With r²SCAN, we obtain for Mg2Zn3Ga (Cm, monoclinic) an absorption of a small sphere in water (400 to 700 nm) of 7.2 μm²/μm³ and an absorption of a small sphere in water (700 to 1350 nm) of 3.4 μm²/μm³.
Calculations on Sr2Ca6IrAu (Fm-3m, cubic) with r²SCAN yield a unscreened plasma energy of free electrons of 3.14 eV, a lowest plasmon of 4.54 eV, a width of clear window above plasmon of 0.00 eV, a plasmonic quality −ε1/ε2 at 633 nm of 0.74, a sunlight absorbed by an opaque piece of 38 % and a daylight through a 10 nm film of 48 %.
With r²SCAN, we obtain for V6WRh (Cmmm, orthorhombic) a width of hyperbolic range of 0.00 eV and a mean interband ε2 from 800 to 2500 nm of 60.
With r²SCAN, we obtain for AgRuO4 (I41/a, tetragonal) a bulk over shear modulus of 3.15, a longitudinal sound speed of 3.73 km/s, a transverse sound speed of 1.76 km/s, a mean sound speed of 1.98 km/s, a Debye temperature of 252 K and a minimum lattice thermal conductivity of 0.73 W/(m K).